DFT results

crystal; symmetry; case; theory; remark; result
RuRh3Al4; P4/mmm; -; WC; -; electronic density of states near the Fermi level (within about 0.2 eV) 0.216 states/eV per atom
CaSnSe2; P4/mmm; -; DFT-PBEsol; -; Debye characteristic temperature from elastic data 267.3 K
KAgC2; P4/mmm; -; DFT (LDA); -; lowest Γ-point phonon frequency excluding acoustic modes (imaginary reported as negative) 61.80 1/cm
PtZn3; P-6m2; -; DFT (LDA); -; "electronic density of states near the Fermi level (within about 0.2 eV) 0.371 states/eV per atom; mean magnitude of the group velocity on the Fermi surface 7.508 10⁵ m/s"
ordered CdSe0.5Te0.5; I-42d; -; SevenNet-0+D3(BJ) (machine-learned potential); -; lowest Γ-point phonon frequency excluding acoustic modes (imaginary reported as negative) 31.95 1/cm
RbZnScBr6; P312; -; DFT-PBEsol; -; enthalpy of formation -1.58 eV/atom
ordered Hg0.5Zn0.5S0.75Se0.25; R3m; -; DFT-PBEsol; -; atomic volume 23.0 A^3/atom
In4Ga3P3As4; R3m; under uniaxial strain of +3% in the [0001] direction, other dimensions fixed; PET-OMat-S (machine-learned potential); without LO-TO splitting; top zone-centre optical mode 321 1/cm